With r²SCAN, we obtain for Ba2CaF6 [Immm] a gap slope with pressure of 58.3 meV/GPa, a calculated gap slope with log volume of -3.93 eV, a calculated least direct gap slope with log volume of -3.74 eV and a hydrostatic bulk modulus of 67.5 GPa.